Simulation summary

Q: What does PET-OMAD-S (machine-learned potential) give for MgHf4In5 [P4/mmm] (remark: doubtful: the cell is unstable against strain in DFT)?
A: The K0 is 82 GPa.

Q: What does SevenNet-0 (machine-learned potential) give for Ni3AuInBi [P3m1]?
A: The K0 is 121 GPa.

Task: estimate the HSE06 hybrid DFT result for AuZn5 [P-62m].
Answer: K0 96 GPa

Q: What does PET-OMat-S (machine-learned potential) give for Pd3Ni3AgAu2In6 [R3]?
A: The K0 is 100 GPa.

Task: estimate the SevenNet-0 (machine-learned potential) result for ordered Pd2PtAl0.5In0.5 [I4/mmm].
Answer: K0 177 GPa

Q: What does PET-OMat-S (machine-learned potential) give for CaRhSb2 [R3m]?
A: The K0 is 64 GPa.

Q: What does PET-MAD-S 1.6 (machine-learned potential) give for Rh2AgSn4 [R-3m]?
A: The K0 is 92 GPa.

Q: What does MACE-MPA-0 (machine-learned potential) give for CdZn4O5 [I-4]?
A: The K0 is 118 GPa.